## low-density amorphous InGaZnO<sub>4</sub> (4.75 g/cm³), O atom (bonded to 2 In, 1 Ga and 1 Zn at 1.85 to 2.48 Å), quenched structure 6, no defects
HSE06 on r2SCAN geometries results
remark: such values missed their lab check; a learned potential made the glass
¹⁷O quadrupole coupling C_Q (eQV_zz/h): 3.22 MHz